We ran DD-PBE0 on wurtzite-kesterite Ag2ZnSiS4 and found that its calculated direct band gap is 3.163 eV. When it is measured, the optical gap is 3.28 eV.